First-principles data

Within HSE06, interstitial W diffusion in 4H-SiC (space group P63mc) (net charge 0) is found to have a migration barrier within the (0 0 1) plane of 3.17 eV.